Task: estimate the PET-OMat-S (machine-learned potential) result for hexagonal Zr$_{3}$W$_{2}$Si$_{3}$ in P6$_{3}$/mcm, No. 193 (under +5.4% shear between [11$\bar{2}$0] and [1$\bar{1}$00]).
Answer: elastic strain energy 13.60 meV/atom and τ 4.757 GPa

Task: estimate the DFT (PBE) result for orthorhombic PdNiSn$_{2}$ in Pmc2$_{1}$, No. 26.
Answer: cell volume per atom 18.6 Å³ per atom

Q: What does rSCAN give for hexagonal BeIn$_{2}$P$_{2}$S in P$\bar{6}$m2, No. 187?
A: The m$_{h}$* (harmonic average over directions) is 0.368 m_0.

Q: What does PET-OMat-S (machine-learned potential) give for trigonal Cd$_{2}$STe in P3m1, No. 156 (at a pressure of 1.5 GPa)?
A: The cell volume per atom is 30.0 Å³ per atom.